At the r2SCAN level, Sc3Cu2Al intermetallic (P4/mmm) shows a mean atomic volume of 18 Å³/atom.
At the HSE06 level, Sc6In2GaS3 (scandium indium gallium sulfide) (C2/m) shows a mean atomic volume of 20 Å³/atom.
According to GFN1-xTB (tight binding), ScAl4P5 (scandium aluminum phosphide) (I-4) has a mean atomic volume of 21 Å³/atom.
According to PET-OMat-S (machine-learned potential), Cu2ZnGeSe3Te (Cm) has a mean atomic volume of 24 Å³/atom.